DFT results

V2MoRu [Fm-3m] by r²SCAN -> bulk modulus 259 GPa
AuIn4Te2 [P-3m1] by r2SCAN+rVV10 -> bulk modulus 29 GPa
NaIn2S3 [Immm] by r2SCAN+rVV10 -> bulk modulus 64 GPa
Hf(CN2)2 [Pbcn] by r²SCAN -> bulk modulus 57 GPa
Sr6CBi2 [Fm-3m] by r²SCAN -> bulk modulus 28 GPa
InI3 [C2/m] by r²SCAN -> bulk modulus 9 GPa
Rb5SnP3 [P21/c] by r2SCAN+rVV10 -> bulk modulus 20 GPa
MnFeN2 [P-4m2] by r²SCAN -> bulk modulus 160 GPa
WFeSi [F-43m] by r²SCAN -> bulk modulus 251 GPa
KNaSn2Sb2 [P3m1] by r2SCAN+rVV10 -> bulk modulus 26 GPa
PdGaAs [F-43m] by r²SCAN -> bulk modulus 112 GPa
HfSi [Cmcm] by r²SCAN -> bulk modulus 161 GPa
GeSbSe [C2/m] by r2SCAN+rVV10 -> bulk modulus 25 GPa
Se5S [C2] by r2SCAN+D4 -> bulk modulus 18 GPa
BiIr3S6 [P-31c] by r²SCAN -> bulk modulus 77 GPa
LiNiO2 [I41/amd] by r2SCAN+U -> bulk modulus 141 GPa
Ta4NbRe3 [P4/mmm] by GGA-PBEsol -> bulk modulus 273 GPa
V7SbO20 [P1] by r2SCAN+rVV10 -> bulk modulus 57 GPa
CdZnInOF5 [Pna21] by r2SCAN+rVV10 -> bulk modulus 64 GPa
W2MoO7F2 [C2/m] by GGA-PBEsol -> bulk modulus 190 GPa
GaN [P42/mnm] by r²SCAN -> bulk modulus 185 GPa; vs measured: GaN (hexagonal, P63mc): bulk modulus 188 GPa
Ni(ClO3)2 [P21/c] by r2SCAN+U -> bulk modulus 27 GPa
Ag2SiO3 [P21/c] by r²SCAN -> bulk modulus 78 GPa
Mg3VO4 [I4/mmm] by r2SCAN+U -> bulk modulus 172 GPa